compound; symmetry; system; method; remark; surface formation energy [J/m^2]
Na2BiSbO4; C2, no. 5; (100) face, slab thickness = 5.9 Å; MACE-MPA-0 (machine-learned potential); -; 0.44
WZ AlAs; -; (10-10) face, slab thickness = 13.8 Å; DFT-LDA; -; 0.79
K2ClBr; R-3m; (11-20) surface, 9.2 Å film; CHGNet 0.3.0+D3(BJ) (machine-learned potential); -; 0.32
HfZrAs4; Pmn21; (100) surface, 7.3 Å film; MACE-MPA-0 (machine-learned potential); -; 1.17
YTaSi2; Pmc2_1, no. 26; (010) face, slab thickness = 10.6 Å; r2SCAN meta-GGA; doubtful: it includes the strain energy of another functional's geometry; 1.56
PdAsSe; P2_13, no. 198; (110) face, slab thickness = 8.6 Å; r²SCAN+rVV10; doubtful: it includes the strain energy of another functional's geometry; 0.98
ordered Ge0.5Si0.5O2; P-42_1m, no. 113; (001) face, slab thickness = 5.6 Å; DFT-LDA; doubtful: it includes the strain energy of another functional's geometry; 1.93
ordered Ga0.5Al0.5P0.5Sb0.5; P3m1, no. 156; (11-20) face, slab thickness = 6.1 Å; GGA-PBE; -; 0.46
ThCr2Si2-type SrCo2P2; I4/mmm; (101) surface, 7.1 Å film; GGA-PBEsol; -; 1.29
Zr2CN; R-3m; (10-10) surface, 5.7 Å film; PET-OMat-S (machine-learned potential); -; 2.90
NiAg; R-3m, no. 166; (10-10) face, slab thickness = 4.7 Å; GGA-PBEsol; -; 1.47
NaAlSi; P4/nmm; (100) surface, 4.1 Å film; r2SCAN meta-GGA; doubtful: it includes the strain energy of another functional's geometry; 0.72